First-principles data

bilayer of MoSiGeN4 (N-Si-N-Mo-N-Ge-N from the bottom) with its upper layer shifted 7/12 of the cell's long diagonal from AbBcBbA AbBcBbA stacking, sites lettered from the bottom, anions in capitals, AbBcBbA BcCaCcB is at 1/3; r²SCAN+rVV10 (remark: not checked against measurements); stacking energy relative to AbBcBbA BcCaCcB: 4.17 meV per unit cell; interlayer separation measured between the facing planes of atoms: 2.950 Å; Δφ (electrostatic potential in vacuum, above minus below): -1152.7 mV
bilayer of MoSiGeN4 (N-Si-N-Mo-N-Ge-N from the bottom) on MoSi2N4 midway between AbBcBbA BcCaCcB and AbBcBbA CaAbAaC stacking, stacking sequence read from the bottom up, capital letters denote anions, lattice-matched by strain; HSE06-D3(BJ) on r²SCAN+rVV10 geometries (remark: not checked against measurements; sensitive to the layer spacing, which this method didn't relax); stacking energy relative to AbBcBbA BcCaCcB: 18.19 meV per unit cell